Simulation summary

[r2SCAN meta-GGA] ordered Ge0.75Sn0.25 [P-3m1] (remark: without LO-TO splitting): highest optical phonon frequency at Γ = 278 1/cm
[MACE-MPA-0 (machine-learned potential)] In2LuN4Sc [Cmmm] (remark: without LO-TO splitting): highest optical phonon frequency at Γ = 558 1/cm
[HSE06 hybrid DFT] gadolinium hexaboride (GdB6) [Pm-3m] (remark: without LO-TO splitting): highest optical phonon frequency at Γ = 1351 1/cm [experimental value: highest zone-centre phonon = 1279 cm⁻¹ (A1g mode, Raman)]
[PET-MAD-S 1.6 (machine-learned potential)] ordered Hg0.75Zn0.25S0.75Te0.25 [R3m] (remark: without LO-TO splitting): highest optical phonon frequency at Γ = 282 1/cm
[DFT (PBEsol)] C3Si5Ge8 [R3m] (remark: without LO-TO splitting): highest optical phonon frequency at Γ = 629 1/cm
[PET-MAD-S 1.6 (machine-learned potential)] AlC2Ta3 [P63/mmc] (remark: without LO-TO splitting): highest optical phonon frequency at Γ = 648 1/cm
[DFT (PBEsol)] MgLaPd2Ge [I-4m2] (remark: without LO-TO splitting): highest optical phonon frequency at Γ = 278 1/cm
[rigid-ion Morse (force field)] Al2O5Sn [Cmcm] (remark: without LO-TO splitting): highest optical phonon frequency at Γ = 930 1/cm